v2-sregTM predicts that Cr2GeN (P63/mmc) (on the lattice of Ti2GeN) has a D(E) averaged from about 0.2 eV below to about 0.2 eV above EF of 0.638 states/eV per atom, an electron spin polarization in an energy window around EF of 20.34 % and a maximum site-projected spin moment of 2.515 μB.
GGA-PBEsol gives PdCoNiAuIn6 (Pm) (-1.5% biaxial strain in the (001) plane) a D(E) averaged from about 0.2 eV below to about 0.2 eV above EF of 0.361 states/eV per atom and a mean in-plane stress (negative in compression) of -2.681 GPa.
rev-vdW-DF2 predicts that 2H-S2V has a D(E) averaged from about 0.2 eV below to about 0.2 eV above EF of 0.561 states/eV per atom, an electron spin polarization in an energy window around EF of -34.79 % and a maximum site-projected spin moment of 0.702 μB.
GGA-PBEsol predicts that CoPdSe3 (R3c) has a D(E) averaged from about 0.2 eV below to about 0.2 eV above EF of 0.723 states/eV per atom.
vdW-DF3-opt1 predicts that trigonal BIn3N2P2 (P3m1) (-3.6% equibiaxial strain in (0001)) has a D(E) averaged from about 0.2 eV below to about 0.2 eV above EF of 0.143 states/eV per atom.
WC gives CoNi2Si2 (I4/mmm) a D(E) averaged from about 0.2 eV below to about 0.2 eV above EF of 0.765 states/eV per atom, an electron spin polarization in an energy window around EF of -11.98 % and a maximum site-projected spin moment of 0.909 μB.
GGA-PBEsol gives rhombohedral Cu3Se2 (R32) (at 16 GPa) a D(E) averaged from about 0.2 eV below to about 0.2 eV above EF of 0.734 states/eV per atom.
GGA-PBEsol gives Nb3Cr2Mo4 (P-3m1) (remark: doubtful) a D(E) averaged from about 0.2 eV below to about 0.2 eV above EF of 0.623 states/eV per atom.